## 1T-platinum(IV) sulfide [P-3m1], substitutional sodium impurity at the platinum site, 1 out of 9
rev-vdW-DF2 results
lattice constant a: 3.615 Å
lattice constant c: 4.886 Å
mean distance from the doped site to its 6 nearest neighbours: 2.653 Å
change in volume per atom: -0.427 %

## V<sub>6</sub>AlFeN<sub>2</sub> [Amm2]
PBEsol results
formation energy: -0.69 eV per atom

## BaVSnF<sub>6</sub> [P1], neutral barium self-interstitial, supercell of 27 atoms
r²SCAN results
calculated widest gap near the Fermi level: 1.053 eV
calculated gap between filled and empty levels: 0.000 eV

## GeP (germanium phosphide) [P-3m1], ultrathin sheet, layer count 1
TASK results
ionization potential: 5.98 eV

## Cd<sub>6</sub>S<sub>5</sub>Se [P-4m2], substitutional zinc impurity at the cadmium site (site 1 of 3), 1 out of 12
r²SCAN results
lattice constant a: 4.161 Å
lattice constant c: 17.64 Å
mean distance from the doped site to its 4 nearest neighbours: 2.360 Å
change in volume per atom: -2.135 %

## Co<sub>3</sub>Sn<sub>4</sub>(0001) [R-3m], t<sub>film</sub> = 8.8 Å
r²SCAN+rVV10 results
density of states within about 0.2 eV of the Fermi level: 0.709 states/eV per atom

## Ba<sub>2</sub>PdGa<sub>2</sub>, (001)-oriented film, around 11 Å in thickness, indices relative to the ordered structure's axes, outermost Ga exchanged for In
HSE06 results
work function: 2.80 eV

## BaSrSi(110) [F-43m], t<sub>film</sub> = 13.6 Å
MACE-MPA-0+D3(BJ) (machine-learned potential) results
surface energy: 0.62 J/m²